{"compound": "hexagonal NaKRb4As2", "space_group": "P-6m2", "system": "keeping the Rb4KNaSb2 lattice", "method": "r²SCAN", "average distance from each atom to its closest neighbor [Å]": 3.612, "mean distance d_avg of the 11 nearest atoms from the As site [Å]": 3.786}
{"compound": "hexagonal MoZr2C2", "space_group": "P-6m2", "method": "r²SCAN", "mean density of states in a window of roughly ±0.2 eV centred on EF [states/eV per atom]": 0.358}
{"compound": "BiCrBr6", "space_group": "C2", "method": "HSE", "directionally averaged hole effective mass (harmonic mean) [m0]": 2.232, "maximum local spin moment [μB]": 3.023}
{"compound": "monoclinic HfZn4GeO8", "space_group": "C2/m", "method": "HSE06+BSE", "power reflection coefficient at 589 nm [%]": 11.80, "589 nm refractive index": 2.046}
{"compound": "orthorhombic Si2CO6", "space_group": "C222", "method": "MACE-MPA-0 (machine-learned potential)", "formation enthalpy [eV atom⁻¹]": -2.22}
{"compound": "trigonal Al3Ga3As2Sb4", "space_group": "P3m1", "system": "biaxially strained by -2.4% in the (10-10) plane", "method": "r²SCAN", "unit-cell edge length c [Å]": 20.48, "mass density [g/cm³]": 4.874, "average distance from each atom to its closest neighbor [Å]": 2.533, "minimum first-shell coordination distance d_min of As [Å]": 2.431, "first-shell As bond distance (max.) [Å]": 2.566, "lattice strain perpendicular to the (10-10) planes [%]": 1.581}
{"compound": "orthorhombic Si2C3", "space_group": "Imma", "method": "r2SCAN+D3(BJ)", "remark": "doubtful: the k-mesh, or the interpolation on it, may be too coarse", "mean density of states in a window of roughly ±0.2 eV centred on EF [states/eV per atom]": 0.195}
{"compound": "monoclinic C6HBr2N3O6", "space_group": "C2", "method": "HSE06+D3", "calculated band-gap energy [eV]": 3.71}
{"compound": "monoclinic Al6N2P3Sb", "space_group": "Pm", "method": "SCAN", "remark": "doubtful: it includes the strain energy of another functional's geometry", "formation enthalpy [eV atom⁻¹]": -0.65}
{"compound": "monoclinic SnCu4Pt3", "space_group": "C2/m", "method": "r²SCAN", "calculated band-gap energy [eV]": 0.00}
{"compound": "orthorhombic Sn3Rh5", "space_group": "Cmmm", "method": "PET-MAD-S 1.6 (machine-learned potential)", "K0 [GPa]": 162}
{"compound": "triclinic AlTa2HfC4", "space_group": "P1", "system": "P1-type order, 58% pairs of dissimilar atoms", "method": "optB88-vdW", "mean density of states in a window of roughly ±0.4 eV centred on EF [states/eV per atom]": 0.186}
{"compound": "monoclinic MoHf2", "space_group": "C2/m", "method": "DFT-LDA", "mean density of states in a window of roughly ±0.2 eV centred on EF [states/eV per atom]": 0.907}
{"compound": "monoclinic Bi3AgO6", "space_group": "P2/m", "method": "PBEsol+U", "atomic volume [A^3/atom]": 15.1}
{"compound": "orthorhombic MoCr4Nb2Ta", "space_group": "Pmmm", "method": "GGA-PBEsol", "formation enthalpy [eV atom⁻¹]": 0.12}
{"compound": "β-magnesium molybdate", "system": "biaxially strained by -2.25% in the (001) plane", "method": "r²SCAN", "E_strain [meV atom⁻¹]": 8.433, "avg. in-plane stress (+ = tension) [GPa]": -4.180}
{"compound": "monoclinic NbLa4As2Te", "space_group": "P2/m", "method": "GGA-PBEsol", "mean density of states in a window of roughly ±0.2 eV centred on EF [states/eV per atom]": 1.157, "G_VRH [GPa]": 25.12, "E_VRH [GPa]": 66.13, "isotropic Poisson ratio (VRH)": 0.316, "isotropic aggregate VP [km s⁻¹]": 3.779, "isotropic aggregate VS [km s⁻¹]": 1.960}
{"compound": "trigonal barium silicide", "system": "-1% strain applied along the [1-100] axis", "method": "r²SCAN", "mean strain normal to the load axis [%]": 0.287}
{"compound": "monoclinic ordered Ge0.8Si0.2C", "space_group": "Cm", "system": "+0.5% strain applied along the [010] axis", "method": "r²SCAN", "a-axis length [Å]": 16.99, "b [Å]": 3.163, "unit-cell edge length c [Å]": 4.583, "mass density [g/cm³]": 5.300, "average distance from each atom to its closest neighbor [Å]": 1.845, "minimum first-shell coordination distance d_min of Ge [Å]": 1.968}
{"compound": "monoclinic tetrafluorogermane (GeF4)", "space_group": "C2/c", "method": "DD-r2SCANH", "calculated band-gap energy [eV]": 13.09}
{"compound": "Ba4Ta2O9", "space_group": "P63/m", "system": "+1.2% uniaxial strain along [1-100]", "method": "HSE", "calculated band-gap energy [eV]": 5.62}
{"compound": "cubic PtFe3", "space_group": "Pm-3n", "system": "parallel spin alignment", "method": "HSE", "maximum local spin moment [μB]": 3.208, "experimental value": "PtFe3 (Cu3Au type, Pm-3m): ordered moment 2.7 μB (for Fe, 4.2 K, atomically ordered)"}
{"compound": "trigonal Fe2MgSr3O9", "space_group": "P-3m1", "method": "GGA-PBEsol", "calculated smallest direct gap [eV]": 0.625}
{"compound": "trigonal Sn2Sc6C", "space_group": "P-3m1", "method": "SevenNet-0 (machine-learned potential)", "formation enthalpy [eV atom⁻¹]": -0.67}